DFT results

Within r2SCAN meta-GGA, a native N interstitial neighboring a native N interstitial in AlN (charge +1, C1 symmetry, atom: one of the defect's two N, with 2 N and 2 Al as neighbours) is found to have an on-site force constant along the stiffest axis (all other atoms fixed) of 59.5 eV/Å², a middle eigenvalue of the on-site force-constant matrix with all other atoms held fixed of 41.5 eV/Å² and an on-site force constant along the softest direction (all other atoms fixed) of 5.55 eV/Å².

Substitutional Be on the B site neighboring substitutional C on the N site in cubic BN (charge -1, C3v symmetry, atom: the defect's Be, with 3 N and 1 C as neighbours) was studied in r2SCAN meta-GGA, where its on-site force constant along the stiffest axis (all other atoms fixed) equals 23.7 eV/Å², its middle eigenvalue of the on-site force-constant matrix with all other atoms held fixed equals 23.2 eV/Å² and its on-site force constant along the softest direction (all other atoms fixed) equals 16.1 eV/Å².

Substitutional C on the As site neighboring substitutional Si on the Ga site in GaAs (charge 0, C3v symmetry, atom: the defect's C, with 1 Si and 3 Ga as neighbours) was studied in r2SCAN meta-GGA, where its on-site force constant along the stiffest axis (all other atoms fixed) equals 15.5 eV/Å², its middle eigenvalue of the on-site force-constant matrix with all other atoms held fixed equals 11.1 eV/Å² and its on-site force constant along the softest direction (all other atoms fixed) equals 11.1 eV/Å².

Substitutional Al on the Y site neighboring a native O interstitial in cubic Y2O3 [No. 206] (charge 0, C1 symmetry, atom: the defect's Al, with 5 O as neighbours) was studied in r2SCAN meta-GGA, where its on-site force constant along the stiffest axis (all other atoms fixed) equals 19.6 eV/Å², its middle eigenvalue of the on-site force-constant matrix with all other atoms held fixed equals 17.4 eV/Å² and its on-site force constant along the softest direction (all other atoms fixed) equals 11.0 eV/Å².

A native O interstitial neighboring a native O interstitial in baddeleyite (ZrO2) (charge -2, C1 symmetry, atom: one of the defect's two O, with 1 O and 4 Zr as neighbours) was studied in r2SCAN meta-GGA, where its on-site force constant along the stiffest axis (all other atoms fixed) equals 30.1 eV/Å², its middle eigenvalue of the on-site force-constant matrix with all other atoms held fixed equals 19.2 eV/Å² and its on-site force constant along the softest direction (all other atoms fixed) equals 7.52 eV/Å².

Substitutional Si on the Hf site neighboring a vacancy on the O sublattice in ordered Hf0.5Zr0.5O2 [No. 7] (polar orthorhombic phase, Hf and Zr in alternate (001) planes, charge -2, at a 3-fold site of O, C1 symmetry, atom: the defect's Si, with 2 O, 1 Zr and 1 Hf as neighbours) was studied in r2SCAN meta-GGA, where its on-site force constant along the stiffest axis (all other atoms fixed) equals 22.4 eV/Å², its middle eigenvalue of the on-site force-constant matrix with all other atoms held fixed equals 19.7 eV/Å² and its on-site force constant along the softest direction (all other atoms fixed) equals 5.16 eV/Å².

Substitutional Ge on the La site neighboring substitutional N on the O site in A-type La2O3 (charge 0, at a 4-fold site of O, C1 but nearly Cs symmetry, atom: the defect's N, with 1 Ge, 3 La and 2 O as neighbours) was studied in r2SCAN meta-GGA, where its on-site force constant along the stiffest axis (all other atoms fixed) equals 26.8 eV/Å², its middle eigenvalue of the on-site force-constant matrix with all other atoms held fixed equals 7.67 eV/Å² and its on-site force constant along the softest direction (all other atoms fixed) equals 5.30 eV/Å².

Substitutional B on the C site neighboring substitutional B on the Si site in 3C-SiC [No. 216] (3C polytype, charge +1, C3v symmetry, atom: the defect's B nearest to Si, with 3 Si as neighbours) was studied in r2SCAN meta-GGA (remark: a nearby empty level may soften the modes too much; may depend on the cell's size and k-points), where its on-site force constant along the stiffest axis (all other atoms fixed) equals 24.4 eV/Å², its middle eigenvalue of the on-site force-constant matrix with all other atoms held fixed equals 18.2 eV/Å² and its on-site force constant along the softest direction (all other atoms fixed) equals 4.90 eV/Å².